DFT results

Within DFT (r2SCAN), BaLaAu2Sn2 (P-3m1) is found to have an enthalpy of formation of -0.87 eV atom⁻¹.
Pu(PO4)F (Pnma, orthorhombic) was studied in r²SCAN+U, where its formation energy relative to the convex hull equals 0.0 meV per atom and its ρ_calc equals 6.29 g/cm3.
Within hybrid DFT (HSE06), Tl2CeCu2Se4 (C2/m) is found to have a theoretical electronic band gap of 1.16 eV.
Within r²SCAN+SOC, KAgCl2 (potassium dichloroargentate) (P21/c, monoclinic) is found to have a spin splitting of the valence band of 0.00 meV, a valence-band linear Rashba/Dresselhaus spin-splitting coefficient of 0.00 eV Å, a conduction band spin-splitting energy of 0.00 meV and a k-linear conduction-band spin-splitting coefficient of 0.00 eV Å.
Within DFT (r2SCAN), SrCoIrB2 (I-4m2, tetragonal) is found to have an interband contribution to ε_2 at 3 eV of 7.5 and an interband contribution to ε_2 at 5 eV of 5.8.
Sr4Cu2Mn3O8Se2 (I4/mmm, tetragonal) was studied in DFT (r2SCAN), where its enthalpy of formation equals -2.21 eV atom⁻¹.
K2GeI2Cl2 (I4/mmm) was studied in r²SCAN+rVV10, where its iodine 5p band centre (filled states only, valence band top at zero) equals -1.98 eV, its electron occupation of the 3p subshell per chlorine atom equals 5.5 and its chlorine 3p band centre (filled states only, valence band top at zero) equals -3.90 eV.
Within DFT (r2SCAN), Ca2Pd3PtSb4 (P-4m2) is found to have a DOS at E_F of 0.40 per eV per atom.
Within DFT (r2SCAN), NbRu6Al5 (Cmmm, orthorhombic) is found to have an average Bader volume of Nb of 11.8 Å³, an average Bader volume of Ru of 21.0 Å³ and an average Bader volume of Al of 5.3 Å³.
Rh5GaAl4 (P4/mmm) was studied in DFT (r2SCAN), where its unscreened Drude plasma energy equals 4.84 eV, its smallest principal value of unscreened ħω_p equals 4.62 eV, its energy of the lowest plasmon mode equals 19.74 eV, its α_s (opaque sample) equals 48 %, its T_vis of a 10 nm film equals 33 % and its spectral width of the hyperbolic regime equals 0.00 eV.
CaRh2Sn (Fm-3m) was studied in DFT (r2SCAN), where its G-modulus equals 58.4 GPa, its Young's modulus equals 153 GPa, its Poisson's ratio σ equals 0.31, its ρ_calc equals 8.67 g/cm3, its bulk modulus equals 131 GPa and its A^U equals 0.08.
Ca3SF3 (R-3) was studied in DFT (r2SCAN), where its formation energy relative to the convex hull equals 69 meV per atom, its cohesion energy equals 5.05 eV atom⁻¹ and its ρ_calc equals 2.73 g/cm3.
Fr3RuH7 (Fmm2, orthorhombic) was studied in r²SCAN shifted to the HSE06 gap, where its refractive index for 589 nm light polarised parallel to the a-axis equals 1.96, its refractive index n_b at 589 nm equals 1.99 and its refractive index at 589 nm for light polarized along c equals 1.95.
Within DFT (r2SCAN), IrGe2 (Pnnm, orthorhombic) (remark: metallic, and in good metals electrons carry most of the heat) is found to have a carrier thermal conductivity at 300 K according to the Wiedemann–Franz law of 25 W m⁻¹ K⁻¹, a B/G ratio of 1.96, a P-wave velocity V_P of 4.84 km s⁻¹, a S-wave velocity V_S of 2.67 km s⁻¹, a mean sound velocity v_m of 2.97 km s⁻¹, a Debye temperature of 343 K and a minimum lattice thermal conductivity of 0.85 W m⁻¹ K⁻¹.
Within DFT (r2SCAN), La2Rh5Ga2Sn (P4/mbm, tetragonal) is found to have a magnitude of e²qQ/h at the Ga site of 20.4 MHz, a max. NQR freq. (Ga) of 10.2 MHz, a principal EFG component V_zz at the Sn site of 8.53 ×10²¹ V/m² and a η of the EFG at Sn of 0.00.
SrMgCu10 (Pmmm, orthorhombic) was studied in DFT (r2SCAN), where its bare plasma frequency ω_pl equals 5.46 eV, its Fermi velocity v_F (rms) equals 7.38 ×10⁵ m/s, its electrical resistivity times electron MFP equals 12.8 ×10⁻¹⁶ Ω m², its minimum plasma frequency equals 4.77 eV, its largest principal plasma frequency equals 6.47 eV and its resistivity scaling figure of merit ρλ for the best axis equals 9.65 ×10⁻¹⁶ Ω m².
PbMn2SnO6 (R3, rhombohedral) was studied in r²SCAN+U, where its NN Mn–O separation equals 1.90 Å, its NN Sn–O separation equals 2.07 Å and its NN Pb–O separation equals 2.43 Å.
C13H11ClN2O2 (P-1, triclinic) was studied in r²SCAN+rVV10 shifted to the HSE06 gap, where its absorption threshold for vertical transitions at α = 1 μm⁻¹ equals 4.24 eV, its theoretical excess of the optical onset over the energy gap equals 0.04 eV, its absorption threshold for vertical transitions at α = 10 μm⁻¹ equals 4.28 eV, its direct optical absorption coefficient α at λ = 589 nm equals 0.00 per μm and its η_max of an ideal 0.5 μm thick solar cell (direct transitions only) equals 0.0 %.
Within r²SCAN shifted to the HSE06 gap+SOC, Sr2CaBi2 (P-3m1, trigonal) is found to have a n_o(589 nm) of 3.74 and a refractive index at 589 nm for light polarized along c of 3.79.
IrSe2 (iridium diselenide) (Pnma, orthorhombic) was studied in DFT (r2SCAN), where its mean atomic volume equals 19.9 Å³/atom.
Within r²SCAN+SOC, Be2MnF6 (C2/c) is found to have a magnetocrystalline anisotropy coefficient of 0.038 MJ/m³, a MAE of 0.025 meV per magnetic atom and a total spin magnetisation (μ₀M_spin) of 0.55 T.
Within DFT (r2SCAN), CePt2In (P63/mmc, hexagonal) is found to have a magnitude of the spin contribution to the cerium magnetic moment in the presence of SOC of 0.73 μB and a total spin moment M_spin with spin–orbit coupling (SOC) of 0.79 μB per formula unit.
MgRhCuAg (F-43m) was studied in DFT (r2SCAN), where its interband contribution to ε_2 at 3 eV equals 11 and its interband contribution to ε_2 at 5 eV equals 4.2.
Within r²SCAN+U, MnGaF5·2H2O (Imma, orthorhombic) is found to have a magnitude of e²qQ/h at the Ga site of 18.5 MHz, a max. NQR freq. (Ga) of 9.29 MHz, a principal EFG component V_zz at the O site of -15.8 ×10²¹ V/m², a η of the EFG at O of 0.61, a magnitude of e²qQ/h at the O site of 9.79 MHz and a max. NQR freq. (O) of 2.76 MHz.
Ca3PdGe3 (Cmcm) was studied in DFT (r2SCAN), where its B_0 equals 63 GPa.
Within DFT (r2SCAN), Mg3PdAu2 (P4/mmm, tetragonal) is found to have an absorption cross section per unit volume of a small sphere in water from 400 to 700 nm of 15 μm²/μm³ and an absorption cross section per unit volume of a small sphere in water from 700 to 1350 nm of 2.2 μm²/μm³.
Within r²SCAN+SOC, Bi2Te3 (bismuth telluride) (R-3c, rhombohedral) is found to have a spin splitting of the valence band of 0.00 meV, a valence-band linear Rashba/Dresselhaus spin-splitting coefficient of 0.00 eV Å, a conduction band spin-splitting energy of 0.00 meV and a k-linear conduction-band spin-splitting coefficient of 0.00 eV Å.
HfRuAl (Cmcm, orthorhombic) was studied in DFT (r2SCAN), where its interband contribution to ε_2 at 3 eV equals 15 and its interband contribution to ε_2 at 5 eV equals 9.2.
MgHg2CdSe4 (I-42m, tetragonal) was studied in r²SCAN+rVV10, where its enthalpy of formation equals -0.65 eV atom⁻¹.
Hg3CdS4 (I-42m, tetragonal) was studied in r²SCAN+rVV10 shifted to the HSE06 gap, where its theoretical excess of the optical onset over the energy gap equals 0.01 eV, its absorption threshold for vertical transitions at α = 10 μm⁻¹ equals 2.12 eV, its direct optical absorption coefficient α at λ = 589 nm equals 9.9 per μm and its η_max of an ideal 0.5 μm thick solar cell (direct transitions only) equals 25.9 %.
TbUSe4 (C2/m, monoclinic) was studied in r²SCAN+rVV10, where its mean atomic volume equals 29.9 Å³/atom.
Zr4Co3Ge (Pm, monoclinic) was studied in DFT (r2SCAN), where its bare plasma frequency ω_pl equals 2.06 eV, its Fermi velocity v_F (rms) equals 2.17 ×10⁵ m/s, its electrical resistivity times electron MFP equals 27.3 ×10⁻¹⁶ Ω m², its minimum plasma frequency equals 1.87 eV, its largest principal plasma frequency equals 2.30 eV and its resistivity scaling figure of merit ρλ for the best axis equals 22.7 ×10⁻¹⁶ Ω m².